DFT results

[hybrid DFT (HSE06)] Lu2Si2O7 (011) [P21/c, No. 14], outermost layer O, subsurface Lu, O and O, from the bulk band edges: ionization energy = 7.53 eV
[DFT (r2SCAN)] Ca3Ag3Al (001) [C2/m, No. 12], outermost layer CaAg, subsurface Ca: mean tensile surface stress (τ_11 + τ_22)/2 = 0.2 N/m
[r2SCAN+rVV10] InGeS3 (20-1) [C2/m, No. 12], outermost layer S, subsurface InS: surface energy γ = 0.20 J/m²
[r2SCAN+rVV10] PbxFe1−xS (x = 0.875) [Fm-3m, No. 225], statistically disordered mixed crystal: average nearest-neighbor distance d(Pb–S) = 2.98 Å, average nearest-neighbor distance d(Fe–S) = 2.79 Å
[hybrid DFT (HSE06)] zircon-type HfSiO4, silicon vacancy defect (remark: v_Si(+2) can rearrange into a lower defect; the host may rearrange around v_Si(+2); v_Si can rearrange into a lower defect; shallow levels aren't counted): highest stable charge state q_max = 2 e
[r2SCAN+rVV10] CuSe2Cl [P21/c]: mean atomic volume = 23.3 Å³/atom
[DFT (r2SCAN)] LaPd2Ge2 (001) [I4/mmm, No. 139], outermost layer Ge, subsurface 2 Pd: electron work function = 4.58 eV
[DFT (r2SCAN)] HoCu4Cd (100) [F-43m, No. 216], outermost layer half a layer of Ho, subsurface 2 Cu: surface energy γ = 1.65 J/m²
[DFT (r2SCAN)] CdTe, Cr migration by the interstitial mechanism, zinc-blende, charge +1, unpaired electrons: 5 (remark: The lowest form's or the saddle's largest moves, in the smaller cell and then in HSE06, add up to over 0.8 Å, so HSE06's value is less sure; this method missed its lab check): 3D migration barrier = 0.25 eV
[hybrid DFT (HSE06)] ordered Ga0.5Al0.5N [P3m1, No. 156], carbon replacing nitrogen, Wyckoff site 1b, x = 1/3, y = 2/3, z = 0.87: ε(+/0) − E_v = 0.54 eV, E_c − ε(+/0) = 3.67 eV, ε(0/−) − E_v = 1.23 eV, E_c − ε(0/−) = 2.98 eV
[hybrid DFT (HSE06)] Ge7Si25 [P1], (-212) surface, ending in Ge5Si11 over Ge2Si14, from the bulk band edges: ionization energy = 5.28 eV
[r2SCAN+rVV10 with HSE06 band edges] PdSe2O5 [C2/c, No. 15], oxygen vacancy defect, at (0.13, 0.23, 0.13), Wyckoff 8f, μ_i from equilibrium with the crystal's decomposition phases (remark: further charges may be stable): E_form at the VBM (q = 0) = 0.65 eV
[hybrid DFT (HSE06)] Ca4BiPO (100) [I4mm, No. 107], outermost layer Ca4BiPO, subsurface Ca4BiPO, from the bulk band edges: electron affinity χ = 2.10 eV
[r2SCAN+rVV10] ordered Hg0.125Cd0.875Te (100) [F-43m, No. 216], outermost layer half a layer of Cd, subsurface 4 Te: mean tensile surface stress (τ_11 + τ_22)/2 = 0.2 N/m
[DFT (r2SCAN)] Y3HfRh4 [P4/mmm], (001) surface, ending in half a plane of Y over Rh: average surface energy of the two slab faces = 1.68 J/m², average isotropic surface stress (positive = tensile) = 3.4 N/m
[r2SCAN with HSE06 band edges] BaMgTe2O7 [Ama2, No. 40], fluorine replacing oxygen, Wyckoff position 8c at (0.01, 0.34, 0.81), growth conditions giving the defect its lowest formation energy: E_form at the VBM (q = +1) = -1.75 eV, E_form at the VBM (q = 0) = 1.25 eV, E_form at the VBM (q = -1) = 3.55 eV